Simulation summary

At the transition-state theory on r²SCAN+rVV10 level, H2O adsorbed on a full inhibitor layer of 2,2,6,6-tetramethyl-3,5-heptanedione (enol) (bound by Hthd + OH* → C11H19O2* + H2O; 1.7 per nm²) on a-HfO2 slab with 6.7 surface OH per nm² (surface cell area 1.19 nm²) (remark: this method missed its lab check on layers' densities and losses; one patch of a glass that a learned potential made) shows an Arrhenius activation energy Ea,des for desorption of the intact molecule, T = 250 °C of 1.05 eV, a log10 of the desorption prefactor of the molecularly adsorbed species in s⁻¹ at 250 °C of 16.9, a log10 of the molecular desorption rate constant in s⁻¹ at 150 °C of 4.3, a log10 of the molecular desorption rate constant in s⁻¹ at 250 °C of 6.7, a log10 of the molecular desorption rate constant in s⁻¹ at 350 °C of 8.3 and a log10 of the molecular desorption rate constant in s⁻¹ at 450 °C of 9.5. At the rev-vdW-DF2//r²SCAN+rVV10 level, the reaction C4H7O2* → C3H7* + CO2 at a full inhibitor layer of butanoic acid (bound by nPrCOOH → C4H7O2* + ½ H2; 5.6 per nm²) on clean TiN(100) (surface cell area 1.78 nm²) (remark: r2SCAN+rVV10 missed its lab check on layers' densities and losses) shows a reaction energy to the adsorbed products of 2.47 eV, a reaction energy to the separated products of 2.70 eV and an E_des of the gaseous product of 0.23 eV. According to transition-state theory on optB88-vdW//r²SCAN+rVV10, the reaction Ru(tmm)(CO)3 → Ru(tmm)(CO)2* + CO* (Ru(tmm)(CO)3 = tricarbonyl(trimethylenemethane)ruthenium) at a full inhibitor layer of hexafluoroacetylacetone (enol) (bound by Hhfac → C5HO2F6* + ½ H2; 2.7 per nm²) on clean copper (111) surface (cell footprint 1.48 nm², gas pressure set to 10 Pa) (remark: not checked against measurements; a higher saddle may lie on the way; from a constrained structure, not a true saddle; the inhibitors move aside, over an unknown barrier; with estimated vibrations) has a lg(k/s⁻¹) for the reaction starting from the adsorbed state, 250 °C of -8.3 and a log10 of the forward rate per site in s⁻¹ at 250 °C, ignoring the reverse reaction of -17.7. According to transition-state theory on rev-vdW-DF2//r²SCAN+rVV10, the reaction [C2H5S]* + Hf(NMe2)4 → NMe2* + [C2H5S]Hf(NMe2)3 (Hf(NMe2)4 = tetrakis(dimethylamido)hafnium) at a full inhibitor layer of diethyl disulfide (bound by Et2S2 → 2 C2H5S*; 2.7 per nm²), less one molecule per cell, on bare W(110) (1.48 nm² cell, gas at 10 Pa) (remark: not checked against measurements; an unconfirmed saddle; with estimated vibrations) has a log10 of the site-normalized net reaction rate in s⁻¹ at 150 °C, with competing channels neglected of -8.9, a log10 of the site-normalized net reaction rate in s⁻¹ at 250 °C, with competing channels neglected of -7.6 and a log10 of the site-normalized net reaction rate in s⁻¹ at 350 °C, with competing channels neglected of -7.4. At the transition-state theory on optB88-vdW//r²SCAN+rVV10 level, the reaction Ru(EtCp)2 → C14H17Ru* + H* (by C-H scission; Ru(EtCp)2 = bis(ethylcyclopentadienyl)ruthenium) at a full inhibitor layer of p-toluidine (bound by toluidine → C7H8N* + ½ H2; 1.9 per nm²) on clean ruthenium (0001) surface (cell footprint 1.57 nm², gas pressure set to 10 Pa) (remark: not checked against measurements; with estimated vibrations) shows an Arrhenius Ea of the reaction from the adsorbed state at 250 °C of 1.59 eV, a lg(k/s⁻¹) for the reaction starting from the adsorbed state, 250 °C of -2.5, a log10 of the reverse rate constant in s⁻¹ at 250 °C of 8.5 and a log10 of the fraction of impinging molecules that react at 250 °C of -12.0. According to transition-state theory on optB88-vdW//r²SCAN+rVV10, bis(ethylcyclopentadienyl)ruthenium adsorbed on a full inhibitor layer of (dimethylamino)dimethyl(3,3,3-trifluoropropyl)silane (bound by SiMe2(C2H4CF3)(NMe2) + H* → SiC5H10F3* + C2H7N; 2.1 per nm²), less one molecule per cell, on amorphous SiO2 with 4.1 OH per nm² (1.45 nm² cell, gas at 10 Pa) (remark: not checked against measurements; one patch of a glass that a learned potential made; the slab has a lower form; with estimated vibrations) has a log10 of the equilibrium fractional coverage by the intact molecule at 250 °C, ignoring reactions of -1.1.